Compound  Space group  System  measured  Functional  Remark  Result
SrZrTi<sub>2</sub>O<sub>7</sub>  #5  -  -  r²SCAN  -  calculated bandgap energy 4.4 eV
Pb4Sb2S  I4/mmm  -  -  HSE  -  calculated bandgap energy 0.0 eV
Ba3SrZr2S4Te4  Amm2  -  -  GGA-PBEsol  -  cell parameter a 7.023 angstrom; b 7.023 angstrom; cell parameter along the c axis 17.08 angstrom; density 5.207 g/cc; nearest-neighbor distance averaged over all atoms 2.844 angstrom
L12 CoNi3  Pm-3m  -  -  PBEsol+DMFT  -  largest local d moment surviving at long times in the paramagnet 1.424 μB; largest instantaneous d-electron local moment 1.799 μB; mass enhancement m*/m 3.212
Ga<sub>4</sub>Al<sub>4</sub>AsPSb<sub>6</sub>  #8  at 1.5 GPa  -  GGA-PBEsol  -  volume 26 A^3/atom
MnGaAl  #131  -  -  AM05  -  magnetic moment 0.4 μ_B/atom
Hf3TaAl2C2  P-6m2  -  -  v2-sregTM  -  DOS within ~0.4 eV of E<sub>F</sub> 0.311 states/eV per atom
Ti<sub>2</sub>MoCu<sub>6</sub>  #191  at 4.5 GPa  -  SCAN+rVV10  -  DOS within ~0.2 eV of E<sub>F</sub> 0.341 states/eV per atom
Hf3ZrS5Te3  P3m1  +2.4% biaxial strain in the (0001) plane, other dimensions held  -  sX-LDA  doubtful: the gap is so narrow that the bands may be crossed or inverted  calculated bandgap energy 0.1 eV
C<sub>5</sub>H<sub>7</sub>N<sub>11</sub>O<sub>6</sub>  #2  at 0.5 GPa  -  HSE06+D3(BJ)  doubtful  directionally averaged hole effective mass (harmonic mean) 4.444 m₀
Mo<sub>3</sub>IrN  #221  -  -  HSE12s  -  calculated bandgap energy 0.0 eV
common salt  #160  +3% biaxial strain in the (11-20) plane  -  r²SCAN  -  ε<sub>⊥</sub> (normal to the (11-20) plane) -3.878 %
Ce<sub>3</sub>Pt<sub>4</sub>Ge<sub>2</sub>Si<sub>2</sub>  #71  at 6 GPa  -  GGA-PBEsol  -  magnetic moment 0.0 μ_B/atom
cinnabar (mercury(II) sulfide)  #154  +4.5% shear strain between [1-100] and [11-20]  unstrained HgS (zinc blende, F-43m): electron mass 0.05 m_e  vdW-DF  -  electron effective mass m* 0.44 m₀
La<sub>8</sub>Sb<sub>3</sub>As<sub>2</sub>S<sub>3</sub>  #12  +1% uniaxial strain along [001]  -  r²SCAN+rVV10+SOC  -  DOS within ~0.4 eV of E<sub>F</sub> 0.373 states/eV per atom
Cs<sub>3</sub>Cu<sub>2</sub>I  #123  on the lattice of Cs3Au2I  -  r²SCAN  -  nearest-neighbor distance averaged over all atoms 3.780 angstrom; mean distance between the copper site and the 14 closest atoms 4.026 angstrom
SnCd<sub>3</sub>STe<sub>3</sub>  #156  -1.6% biaxial strain in the (11-20) plane  -  HSE  -  calculated bandgap energy 0.5 eV
ZrAu<sub>2</sub>Al  #194  -  -  HSE  doubtful: it includes the strain energy of another functional's geometry  E<sub>f</sub> -0.6 eV atom⁻¹
Sr<sub>2</sub>CuF<sub>6</sub>  #64  -1% uniaxial strain along [100]  -  r²SCAN  -  maximum spin magnetic moment on a single atom 0.748 μB; strain energy per atom 0.558 meV atom⁻¹; uniaxial stress (tension positive) -0.994 GPa
K<sub>2</sub>SBr<sub>3</sub>Cl<sub>3</sub>  #42  -  -  GGA-PBEsol  -  calculated bandgap energy 1.4 eV
In<sub>6</sub>AlN<sub>5</sub>Sb<sub>2</sub>  #160  -  -  PET-OMAD-S (machine-learned potential)  without LO-TO splitting  maximum zone-center phonon frequency (no LO-TO splitting) 605 cm^-1
Zn<sub>2</sub>TiSe<sub>4</sub>  #121  -  -  GGA-PBEsol  -  Voigt–Reuss–Hill shear modulus 16.43 GPa; Hill-averaged Young's modulus 42.40 GPa; c<sub>11</sub> 48.94 GPa; c<sub>12</sub> 25.72 GPa; c<sub>13</sub> 26.33 GPa
Mg<sub>3</sub>SiS<sub>2</sub>F<sub>6</sub>  #164  -  -  LDA  -  calculated lowest direct bandgap 3.490 eV
VRuPdSi3  Pmm2  -  -  HSE03  -  calculated bandgap energy 0.0 eV
Cd<sub>2</sub>Hg<sub>4</sub>S<sub>3</sub>Se<sub>3</sub>  #8  -2.4% biaxial strain in the (100) plane, other dimensions held  -  Stillinger-Weber (force field)  -  strain energy per atom 12.89 meV atom⁻¹; average of the two in-plane principal stresses (tension taken as positive) -3.388 GPa
HfCu<sub>2</sub>Zn  #123  -  -  MACE-MPA-0 (machine-learned potential)  -  volume 15 A^3/atom
In<sub>5</sub>SbAs<sub>4</sub>  #139  at 2 GPa  -  LDA  -  DOS within ~0.2 eV of E<sub>F</sub> 0.547 states/eV per atom
CoGaAl2  Cmcm  -2% biaxial strain in the (010) plane  -  PET-OMat-S (machine-learned potential)  -  volume 14 A^3/atom
Re<sub>4</sub>Fe<sub>2</sub>PdNi<sub>3</sub>  #99  -  -  PBEsol+DMFT  -  largest local d moment surviving at long times in the paramagnet 1.646 μB; largest instantaneous d-electron local moment 2.208 μB
CoRh<sub>2</sub>Al<sub>2</sub>  #139  -  -  GGA-PBEsol  -  density 7.995 g/cc; nearest-neighbor distance averaged over all atoms 2.516 angstrom; cell parameter a 3.129 angstrom; cell parameter along the c axis 13.52 angstrom; mean distance between the rhodium site and the 12 closest atoms 2.696 angstrom
dibarium stannate  #70  -  -  HSE  -  calculated bandgap energy 4.2 eV
SiCl<sub>3</sub>  #148  -  -  rev-vdW-DF2  -  volume 28 A^3/atom